PET-MAD-S 1.6 (machine-learned potential) predicts that half-Heusler ZrRhSb has a shear modulus (Hill average) of 61.97 GPa, a Young's modulus (Hill average) of 161.3 GPa, an elastic constant C11 of 214.3 GPa, an elastic constant C12 of 95.90 GPa, an elastic constant C44 of 63.88 GPa and a Poisson's ratio (Hill average) of 0.301.